When CaVMoO6 in Cc is calculated with r²SCAN+U, the bulk modulus is 105 GPa.
When Nb<sub>2</sub>ZrB<sub>6</sub> in #191 is calculated with r²SCAN, the bulk modulus is 277 GPa.
We ran r²SCAN+rVV10 on In<sub>4</sub>BiTe<sub>3</sub> in #139 and found that its bulk modulus is 50 GPa.
When SrCa3Rh8 in R3m is calculated with r²SCAN, the bulk modulus is 131 GPa.